## Nb (columbium), vacancy-Au pair (V_Nb–Au_Nb), most stable configuration on the diffusion path
PBEsol results
remark: this method missed its lab check
relaxation volume: -9.0 Å³

## hydroxylated (101) surface of α-cristobalite SiO₂, 4.9 OH nm⁻², all single silanols, reaction O-VO(OiPr)2* → O-VO(OH)(OiPr)* + MeCH=CH2 (alkene elimination; following O-H* + VO(OiPr)3 → O-VO(OiPr)2* + iPrOH; the grafted V is bonded to one O of the surface), 1.63 nm² supercell
rev-vdW-DF2//r2SCAN+rVV10 results
remark: not checked against measurements
reaction energy (to the separated products): 1.19 eV
reaction energy (to the separated products, at the best site found): 0.95 eV
reaction energy (to the adsorbed products, before desorption): 0.72 eV
desorption energy of the gaseous product: 0.47 eV

## the Σ9 (552)/(-1-12)[1-10] asymmetric tilt grain boundary in bcc Ta
r2SCAN results
remark: this method missed its lab check; may depend on the cell's size
grain boundary energy: 1.338 J/m²
excess volume per area: 0.23 Å

## gaseous Ru(PF3)3, name: tris(trifluorophosphine)ruthenium
binary-encounter-Bethe (BEB) theory on G0W0 levels//ωB97X-D3(BJ) results
remark: not checked against measurements; a ground state's spin is unsure
total electron-impact ionization cross section at 10 eV: 0.418 Å²
total electron-impact ionization cross section at 12 eV: 1.25 Å²
total electron-impact ionization cross section at 15 eV: 2.63 Å²
total electron-impact ionization cross section at 20 eV: 5.96 Å²
total electron-impact ionization cross section at 30 eV: 13.1 Å²
total electron-impact ionization cross section at 50 eV: 20.2 Å²

## Al_Ga point defect close to the interface of amorphous Al₂O₃ on amorphous InGaZnO₄, a-InGaZnO₄ side, 0.3 Å from interface 2, site with 5 O nearest neighbors
TASK results
remark: one site in one model; the glass itself may hold the carrier; involves a charge at which the stack's own anions bond to each other; not converged with the cell's size; the same calculation in HSE06 missed its lab check
transition level above valence band of amorphous InGaZnO4 (+2/0): 0.17 eV

## H_i near the a-Al₂O₃/a-SiO₂ interface, 4.7 Å from interface 1 in a-SiO₂, bonded to 1 O for q = +1 and to 1 Si for q = -1
HSE06 results
remark: one site in one model; the H stays a proton, with its electrons on the stack's own atoms
net spin moment (charge state 0): 1 μB
length of the H atom's shortest bond, to O (charge state 0): 0.961 Å
intrinsic atomic orbital (IAO) charge of the H atom (charge state 0): 0.41 e
largest Hirshfeld spin of one atom, on Si (charge state 0): 0.69 μB

## substitutional Ga on the As site near the interface of Al₂O₃ on In₀.₅Ga₀.₅As(110), IF 1, upper (110) In₀.₅Ga₀.₅As face against Al₂O₃, depth 5.1 Å in In₀.₅Ga₀.₅As, NN: 2 Ga, 2 In
HSE06 results
remark: one site in one model; one charge is only metastable; this method missed its lab check
vertical level above valence band of In0.5Ga0.5As (charge -1 to -2): 0.84 eV
relaxation energy after the vertical transition (charge -1 to -2): 0.26 eV
mass-weighted displacement ΔQ between the charge states (-1/-2): 3.8 amu^½ Å

## clean (111) surface of copper, one impact of a neutral 25 eV Kr atom, at normal incidence, lateral offsets 0.71 Å and 1.90 Å from two Cu atoms at the top, surface at 0 K
r2SCAN molecular dynamics results
remark: one trajectory, not a mean
greatest depth of the Kr (below the host's highest atom, negative above it): -0.74 Å
closest approach of the projectile to any Cu atom: 1.61 Å
greatest recoil energy of any of the slab's Cu atoms: 12.71 eV

## N-doped CdTe (F-43m, 9.0×10²⁰ cm⁻³, 6.25% of Te sites substituted), without spin-orbit coupling, r2SCAN+rVV10 cell size and shape kept as before doping, periodically spaced neutral dopants
TASK on r2SCAN geometries results
remark: not checked against measurements
Fermi level below the valence band edge: 0.176 eV
Fermi level below the conduction band edge: 1.770 eV

## the reaction MoCp2* → Mo(cyclo[CCHCHCHCH])(Cp)* + H* on Mo(111)
RPBE//rev-vdW-DF2 results
remark: this method puts whole depositions too far uphill; an adsorbate's ring lies on the surface, and has nearly left its metal
reaction energy (each species adsorbed separately): -0.38 eV

## monoclinic hafnium(IV) oxide (P2₁/c), F-Ba pair (F_O–Ba_Hf), 3-coordinate O site, mean O–Hf bond length 2.08 Å, spin-only moments 1 μB (charge +2) and 0 μB (charge +1)
HSE06 results
remark: the host also self-traps holes; such energies were too low in their lab check
vertical photoionization energy (hole release from charge +2): 2.05 eV

## amorphous Hf2Si2O5N2, reaction Hf-O + HBr → Hf-Br + H-O of one molecule with one Hf-O bond, at one 2.27 Å bond picked as typical, with the attacked Hf bonded to 5 O and 2 N, and the leaving O to 3 Hf at angles of 101° and 106° to the bond
PBE0-D3(BJ) on r2SCAN+rVV10 geometries results
remark: a learned potential made the glass; the molecule falls apart with no barrier; the attacked bond doesn't fully break
calculated gap of the cell at Γ (in the product): 4.60 eV

## amorphous gallium zinc oxide with an atomic Ga:Zn ratio of 5:1, Ga atom (neighbours O at 1.78, 1.79 and 1.83 Å; H at 1.70 Å; nearest metal Ga at 2.90 Å; 1.7 Å from the defect) at an O vacancy holding one H (charge +1; as H on metal; the missing O was bonded to 2 Ga and 1 Zn; nearest metals Ga at 2.0 Å, Ga at 2.0 Å, Zn at 2.6 Å, Ga at 3.1 Å and Ga at 3.3 Å)
r2SCAN ΔSCF results
remark: not checked against measurements; a learned potential made the glass; without the cell's charged background, about 0.2 eV higher per unit of positive charge
core-level Ga 2p binding-energy shift (relative to its element's mean in the defect-free film): 0.20 eV

## Ge(OH)F₂-GeH₃ + H₂O₂ reaction in water (Ge–Ge bond oxidation, Ge cluster model), 3 addl. explicit H2O, 1 M etchant, alt. path (not lowest found), stepwise oxidation
r2SCAN-D4/SMD//B3LYP-D4 results
remark: this method missed its lab check; ωB97M-V's barriers for Ge and SiGe are far above those from measured etch rates
Gibbs energy barrier at 25 °C (largest rise from the reactants or any minimum reached first): 59.1 kJ/mol

## gas-phase reaction Cu(Me-amd) + H → Cu(CH₃NC(CH₂)NCH₃) + H₂, Me-amd: N,N'-dimethylacetamidinate
transition-state theory with Eckart tunneling on CCSD(T)//ωB97X-D3(BJ) results
remark: not checked against measurements; its basis overbinds saddles with such heavy atoms, so the barrier is probably too low
log10 of the rate constant in cm³ molecule⁻¹ s⁻¹ (100 °C, high-pressure limit): -15.3
log10 of the rate constant in cm³ molecule⁻¹ s⁻¹ (200 °C, high-pressure limit): -14.5
log10 of the rate constant in cm³ molecule⁻¹ s⁻¹ (300 °C, high-pressure limit): -13.8
log10 of the rate constant in cm³ molecule⁻¹ s⁻¹ (400 °C, high-pressure limit): -13.4

## 4H-SiC(000-1) with H on all other sites, reaction Si2H6(g) → SiH3* + SiH3* (dissociative adsorption) at two neighbouring top atoms (bare C and bare C), 0.98 nm² supercell
RPBE//r2SCAN+rVV10 results
remark: not checked against measurements
adsorption energy before reaction (negative if bound): 0.28 eV
reaction energy (from the separated reactants to the product): -3.21 eV

## Sn-doped InSb (F-43m, 9.0×10²⁰ cm⁻³, 6.25% of In sites substituted), without spin-orbit coupling, r2SCAN+rVV10 cell size and shape kept as before doping, periodically spaced neutral dopants
HSE06 on r2SCAN geometries results
remark: not checked against measurements
dopant scattering potential for electrons (rms matrix element times cell volume, between states 0.96 Å⁻¹ apart and 0.72 eV from the band edge): 100 eV Å³

## bare Pt(111) substrate, ordered monolayer of the carboxylic acid C7H6O2 (R-COOH → RCOO* + ½ H2, R = phenyl), 2-molecule cell, 4.28 molecules/nm²
rev-vdW-DF2 results
remark: this kind of calculation missed its lab check; such tilts were far too large
mean tilt of the tails from the surface normal: 9 degrees

## 5.6 HF/nm² adsorbed on hydroxylated monoclinic ZrO₂(001) with an initial bridging-OH coverage of 7.5 nm⁻², 1.07 nm² supercell
r2SCAN+rVV10 results
remark: a lower structure may exist; a rebuilt layer, which a real surface needn't reach
shift of the vacuum level from the unmodified surface (against the potential deep in the slab): -0.16 eV

## Be at an Zr site in a-ZrB₂, mean value over the sites sampled
RPBE on r2SCAN geometries results
remark: not checked against measurements; a learned potential made the glass
substitution energy (against bulk Be and bulk Zr): 2.53 eV

## diamond cubic Si (Fd-3m), S on Si's site next to Sn on Si's site, in its lowest form at each charge
HSE06 results
relaxation volume (charge +2, Fermi level at the valence band top): 11.3 Å³
relaxation volume (charge +2, Fermi level at the conduction band bottom): 5.6 Å³
slope of the formation energy with tensile biaxial strain in the (001) plane (charge +2, Fermi level at the valence band top): -87 meV/%
slope of the formation energy with tensile strain under uniaxial stress along [110] (charge +2, Fermi level at the valence band top, minimum over orientations): -42 meV/%
slope of the formation energy with tensile strain under uniaxial stress along [110] (charge +2, Fermi level at the valence band top, maximum over orientations): -40 meV/%

## P substitution for Rh at the coincidence-lattice interface between RhAl(110) and O-terminated α-quartz SiO₂(0001), Γ = 1/1.25 atoms/nm², 10:6 interface supercell, twisted by 0°, SiO₂ lattice strained 0.9% and -1.1%
RPBE results
remark: not checked against measurements; an idealized interface, with no sites tried inside the SiO2; the partner has distorted
segregation energy from a substitutional site in bulk RhAl (negative if bound) (most stable site): -5.59 eV

## bixbyite In2O3 (Ia-3), Al on In's site next to Zn on In's site, charge 0, spin 1/2, on the In site with 6 O at a mean 2.18 Å and the In site with 6 O at a mean 2.19 Å, about C1 symmetry, nucleus: In with 6 O at 2.12 to 2.24 Å, 2.24 Å from the atom with the most spin
HSE06 results
remark: a lower, rearranged state exists; the isotropic part lacks core polarization
principal ¹¹⁵In hyperfine value (smallest in size): -93.1 MHz
principal ¹¹⁵In hyperfine value (middle in size): -94.1 MHz
principal ¹¹⁵In hyperfine value (largest in size): -101 MHz

## isolated Hf atom adsorbed at the B-type ledge of Al(111) (triangular microfacet geometry)
r2SCAN+rVV10 results
remark: the adatom is metastable, as it's lower once it enters or rearranges the surface
distance to the nearest Al atom (at the step's foot): 2.69 Å
magnitude of its Hirshfeld spin moment (at the step's foot): 0.00 μB